First-principles data

Calculations on Y2CF (R-3m) with PET-MAD-S 1.6 (machine-learned potential) yield a bulk modulus of 70 GPa. Calculations on a sheet of ScSbSe2Te (two layers, parallel, Te over Se) with revTPSS (remark: doubtful) yield an electron affinity of 3.94 eV.